DFT results

amorphous HfO2 with 6.7 OH per nm², Cl atom (in Cl3Ge; bonded to Ge; one of 3 alike) of reacted GeCl4 (split into Cl3Ge (on O) and Cl (on Hf)), coverage 0.84 per nm² by r2SCAN on r2SCAN+rVV10 geometries (remark: one small patch, and a learned potential made the glass; other products may be lower) => Bader charge of Cl (ground state) -0.48 e, Bader charge of Cl (with the core hole, counting its charge) 0.16 e, adsorbate's gain of Bader electrons with the core hole (which overstates the charge transfer) 0.19, range of the initial-state Cl 2p3/2 shifts over the like atoms (highest less lowest) 0.14 eV
(V_N + H) near the interface of GaN(0001) with overlying Al2O3, 0.9 Å into the GaN from interface 2, the N face, (000-1), of GaN against Al2O3 by HSE (remark: one site in one model; a lower state of another sort isn't counted; the passivant doesn't stay bonded at the defect; an unsure charge correction; not checked against measurements) => binding energy (positive if bound) relative to a free H atom (charge +3 before and after) 3.44 eV, binding energy (positive if bound) relative to a free H atom (Fermi level at the VBM of GaN) 4.28 eV
amorphous Si3N4 with 4.3 NH2 and 4.3 NH per nm², band of the antisymmetric N-H stretch of weakly hydrogen-bonded NH2 bonded to Hf and Si (one mode per cell) at the reacting site after the step N-H* + HfCl4 → N-HfCl3* + HCl, 1.2 nm² cell by GGA-PBEsol (remark: one small patch, and a learned potential made the glass; the product may have lower forms) => mean length of the stretching bonds 1.027 Å
the reaction cyclo[CCCHCHCH]* → CHCHCHCC* on Al-terminated Ni2Al3(10-11) by r2SCAN+rVV10//rev-vdW-DF2 (remark: the same calculation in rev-vdW-DF2 missed its lab check) => activation barrier from the adsorbed reactant 2.16 eV